| crystal | space group | functional | compression modulus [GPa] | measured |
|---|---|---|---|---|
| Sr3Co2O5(OH)2·2H2O | #5 | r2SCAN+U+rVV10 | 65 | - |
| NaFeGa4O8 | #10 | r2SCAN+U | 176 | - |
| Li3WO4(OH) | #186 | r2SCAN meta-GGA | 39 | - |
| rocksalt AgBr | #225 | r2SCAN meta-GGA | 45 | bulk modulus 40.6 GPa |
| Fe5Ga3 | #139 | r2SCAN meta-GGA | 144 | - |
| HgCdS2 | P-4m2 | r2SCAN+rVV10 | 62 | - |
| Ba3Fe2Sc2Ge2O5 | #139 | r2SCAN meta-GGA | 83 | - |
| Sc3Co3Ge2As | #189 | r2SCAN meta-GGA | 124 | - |
| Sr2MgHgSn2 | #156 | r2SCAN+rVV10 | 40 | - |
| CaZn3O4 | Cm | r2SCAN meta-GGA | 123 | - |
| Th5Be3Si3 | Amm2 | r2SCAN meta-GGA | 91 | - |
| SiPN3 | #9 | r2SCAN meta-GGA | 148 | - |
| SO2F2 | #42 | r2SCAN+rVV10 | 11 | - |
| LiAlO2 | #122 | r2SCAN+rVV10 | 106 | - |
| Ca2TiTcO6 | #14 | r2SCAN meta-GGA | 191 | - |
| NaAgFe2S4 | #82 | r2SCAN meta-GGA | 52 | - |
| Mn2IrPtAlSi | P21/m | r2SCAN meta-GGA | 137 | - |
| TiV2O4 | #74 | r2SCAN+U | 166 | - |
| LiAt | #225 | r2SCAN+rVV10 | 20 | - |
| Ti6Cr6SnGe5 | P-62m | r2SCAN meta-GGA | 117 | - |
| Ba2FeN | I4/mcm | r2SCAN meta-GGA | 40 | - |
| TlOsO3 | #148 | r2SCAN+rVV10 | 47 | - |
| Mn4CoGa3 | Im-3m | r2SCAN meta-GGA | 119 | - |
| Co3Ni | #221 | r2SCAN meta-GGA | 213 | - |
| ZnAl2S4 | #36 | r2SCAN meta-GGA | 20 | - |
| Cr4VWS12 | Amm2 | r2SCAN meta-GGA | 31 | - |
| Mn3Ni | P4/mmm | r2SCAN meta-GGA | 106 | - |
| Tb2FeGa8 | #123 | r2SCAN meta-GGA | 79 | - |
| KClF4 | I4/mcm | r2SCAN meta-GGA | 25 | - |
| CsZr3F13 | #164 | r2SCAN+rVV10 | 49 | - |
| CaTa2O6 | #26 | r2SCAN meta-GGA | 133 | - |
| V4BeB4 | #139 | r2SCAN meta-GGA | 250 | - |